rubidium copper manganese chloride (Rb2CuMnCl6) (P-3m1, trigonal)
functional: DFT-PBEsol
electronic density of states near the Fermi level (within about 0.2 eV): 0.424 states/eV per atom
degree of spin polarisation around EF: 97.72 %
maximum atom-resolved spin moment: 3.839 μB